Computed values

With r²SCAN+rVV10, we obtain for the etch step *MoOF2 + *F → MoOF3(g) (the Mo is an adatom, and takes F from the terrace) on Mo(110) with 0.9 F per nm² on its terrace (1.12 nm² cell) (remark: not checked against measurements; a structure isn't fully relaxed) a surface reaction energy before product desorption of 0.40 eV and a reaction energy, final state the adsorbed product in its most stable form found of 0.23 eV.
Calculations on polar orthorhombic (Pca21) Hf0.5Zr0.5O2 with Ca on 3.12% of the cation sites and compensating vacancies on 1.56% of the O sites ((001) film at -3% biaxial strain, one quasi-random Zr16Hf15CaO63 cell, single domain, axis 1 the long one and 3 along the polarization as counted from fluorite) with r²SCAN+rVV10 (remark: not checked against measurements) yield a piezoelectric coefficient e31 of -0.21 C/m², a piezoelectric coefficient e32 of -1.96 C/m², a piezoelectric coefficient e15 of 0.09 C/m² and a piezoelectric coefficient e24 of 0.84 C/m².
With LAK on r²SCAN+rVV10 geometries, we obtain for 2H-MoS2 (P63/mmc) with P on 6.25% of the S sites (2.3×10²¹ cm⁻³) (bulk layered crystal, periodic array of neutral dopants, at the undoped r2SCAN+rVV10 lattice, no spin-orbit coupling) (remark: not checked against measurements) a shift of the valence band maximum on doping, referenced to the host atomic cores of 0.315 eV, a band-unfolding weight of the VBM state of 82 %, a P contribution to the valence band maximum of 11 %, a conduction-band shift ΔEc relative to the undoped crystal, aligned at the host cores of 0.056 eV, an unfolded weight at the conduction band edge Ec of 92 % and a P contribution to the conduction band minimum of 0.6 %.
Calculations on H_i in a-In-Ga-Zn-O (In:Ga:Zn = 2:2:1) (168-atom supercell, sample 2) with DD-PBE0 + transition-state theory with r²SCAN prefactors (remark: a learned potential made the glass; the activation energy is too high, to judge by measurements) yield an activation energy for defect diffusion (charge +1, 100–400 °C) of 1.48 eV and a log10 of the diffusion pre-exponential factor D0 in cm²/s, charge state +1, 100 to 400 °C of -0.9.
With ωB97M-V//ωB97X-D3(BJ), we obtain for the gas-phase dissociation SnCl4(NCMe) → SnCl3(NCMe) + Cl (NCMe: acetonitrile) (remark: not checked against measurements) a BDE(0 K) of 3.46 eV.
With scalar-relativistic PBE0, we obtain for a pair of neutral Fe and Tc atoms in vacuum (lowest-energy electronic solution found, vs. two non-interacting atoms) (remark: not checked against measurements) an interatomic potential at 0.6 Å of 987.0 eV, an interatomic potential at 0.7 Å of 529.7 eV, an interatomic potential at 0.8 Å of 293.6 eV, an interatomic potential at 0.9 Å of 168.5 eV, an interatomic potential at 1 Å of 98.42 eV and an interatomic potential at 1.1 Å of 57.30 eV.
With PBEsol + Landauer transport, we obtain for the fcc Rh(111) / δ-Ni2Si(010) junction (bottom-to-top order, 11:2 surface-cell match, maximum strain 1.7%, 1° twist between close-packed rows of successive crystals) (remark: the same calculation in r2SCAN missed its lab check on sharp joins of pure metals; an idealized interface) a Sharvin-corrected specific resistance of 1.08 fΩ m², a R̄ (incident from bottom Rh) of 77.6 %, a mean backscattering probability for electrons from the upper Ni2Si of 27.9 % and a Landauer conductance per unit area of 0.4907 ×10¹⁵ S/m².
With optB88-vdW//rev-vdW-DF2, we obtain for C2H5(ads) → C2H4(ads) + H(ads) on θ-CuAl2(001) (Al termination, O precoverage 10.9 nm⁻²) (simulation cell of 1.46 nm² in the surface plane) (remark: not checked against measurements; the surface itself rearranges; an adsorbed state may be short-lived; the layer rearranges into a higher form than its reference, and a lower one may exist; the layer has a lower arrangement that the search missed; may include a further rebuilding of the surface) a reaction energy at infinite separation of the adsorbed species of 0.84 eV.